DFT results

Task: estimate the r2SCAN+rVV10 result for a free-standing (111) slab of cubic (Fm-3m) ZrO2 with 5 cation layers (with 2 H2O taken up on each face per 45 Å² cell) (remark: not checked against measurements; the film left that phase as it relaxed, and what it became depends on the search).
Answer: half the slab's total excess 2D stress along the 7.18 Å lattice vector (tensile positive) 1.91 N/m, excess in-plane normal force per unit width per face perpendicular to the 7.18 Å cell edge (positive in tension) 3.01 N/m and absolute excess shear stress per surface along the 7.18 Å lattice vector 0.70 N/m